DFT (r2SCAN) predicts that an O atom (bonded to 1 In and 2 Ga; 3.14 Å from the defect) at an O vacancy holding one H (charge -1; as H on metal; the missing O was bonded to 2 In and 2 Zn; nearest metals In at 2.0 Å, Zn at 2.0 Å, In at 2.5 Å, Zn at 2.8 Å and Ga at 3.6 Å) in amorphous InGaZnO4 (a-InGaZnO4) (remark: such values missed their lab check; a learned potential made the glass; it may ionize in a larger cell; metals trap two of the electrons, and in HSE06 such forms are almost never as stable as charge +1) has a NQCC C_Q for ¹⁷O of 4.54 MHz and an asymmetry parameter of the nuclear quadrupole interaction of 0.60.
DFT (r2SCAN) predicts that an O atom (bonded to 3 In; 3.05 Å from the defect) at interstitial H (charge -1; as H on metal; nearest metals Zn at 1.6 Å, In at 2.0 Å, Zn at 2.8 Å, Zn at 3.5 Å and Zn at 3.6 Å) in amorphous In-Ga-Zn oxide (In:Ga:Zn = 2:1:2) (remark: such values missed their lab check; a learned potential made the glass; usually not the lowest form at this charge) has a NQCC C_Q for ¹⁷O of 4.55 MHz and an asymmetry parameter of the nuclear quadrupole interaction of 0.81.
LAK on r2SCAN geometries gives an O atom (bonded to 1 Ga and 3 Zn; 3.38 Å from the defect) at interstitial H (charge +1; as a hydroxyl; nearest metals Zn at 2.3 Å, Zn at 2.4 Å, Ga at 2.5 Å, Zn at 2.5 Å and Zn at 2.6 Å) in amorphous Ga-Zn oxide (Ga:Zn = 1:2) (remark: such values missed their lab check; a learned potential made the glass) a NQCC C_Q for ¹⁷O of 3.04 MHz.
HSE06 on r2SCAN geometries gives an O atom (bonded to 2 In, 1 Ga and 1 Zn; 3.56 Å from the defect) at interstitial H (charge +1; as a hydroxyl; nearest metals Zn at 2.3 Å, In at 2.6 Å, Ga at 2.7 Å, In at 2.7 Å and In at 2.9 Å) in amorphous In-Ga-Zn oxide (In:Ga:Zn = 4:1:1) (remark: such values missed their lab check; a learned potential made the glass; includes a lasting rearrangement of the glass) a NQCC C_Q for ¹⁷O of 3.50 MHz.
HSE06 on r2SCAN geometries gives an O atom (bonded to 3 In and 1 Zn; 3.92 Å from the defect) at an O vacancy holding one H (charge -1; as H on metal; the missing O was bonded to 4 In; nearest metals In at 1.9 Å, In at 2.1 Å, In at 2.3 Å, In at 2.6 Å and Zn at 3.1 Å) in amorphous InZnO_x (In/Zn = 1/1) (remark: such values missed their lab check; a learned potential made the glass; it may ionize in a larger cell; metals trap two of the electrons, and in HSE06 such forms are almost never as stable as charge +1) a NQCC C_Q for ¹⁷O of -2.23 MHz.
DFT (r2SCAN) predicts that an O atom (bonded to 3 In; to 4 In without the defect; 2.98 Å from the defect) at interstitial H (charge -1; as H on metal; nearest metals In at 1.8 Å, In at 2.6 Å, In at 2.7 Å, In at 3.0 Å and In at 3.1 Å) in amorphous InZnO_x (In/Zn = 5/1) (remark: such values missed their lab check; a learned potential made the glass; usually not the lowest form at this charge) has a NQCC C_Q for ¹⁷O of 3.43 MHz and an asymmetry parameter of the nuclear quadrupole interaction of 0.56.
DFT (r2SCAN) gives an O atom (bonded to 2 In and 1 Ga; to 1 In and 2 Ga without the defect; 3.71 Å from the defect) at an O vacancy (charge 0; the missing O was bonded to 1 In and 2 Ga; nearest metals In at 1.7 Å, Ga at 1.8 Å, Ga at 2.5 Å, Ga at 3.3 Å and In at 3.4 Å) in amorphous In-Ga oxide (In:Ga = 2:1) (remark: such values missed their lab check; a learned potential made the glass; includes a lasting rearrangement of the glass) a NQCC C_Q for ¹⁷O of 6.49 MHz and an asymmetry parameter of the nuclear quadrupole interaction of 0.58.
DFT (r2SCAN) gives an O atom (bonded to 2 Ga and 1 Zn; 3.50 Å from the defect) at an O vacancy (charge +2; the missing O was bonded to 3 Ga; nearest metals Ga at 2.3 Å, Ga at 2.3 Å, Ga at 2.6 Å, Ga at 2.8 Å and Ga at 3.5 Å) in amorphous GaZnO_x (Ga/Zn = 5/1) (remark: such values missed their lab check; a learned potential made the glass) a NQCC C_Q for ¹⁷O of 5.81 MHz and an asymmetry parameter of the nuclear quadrupole interaction of 0.13.